Computed values

rhombohedral Sc3In2Al2N7 (R-3m, no. 166), Zn(In), Zn doping level: 16.7% by DFT-r2SCAN (remark: doubtful: two programs disagree under PBEsol) -> cell spin magnetic moment 0.379 μ_B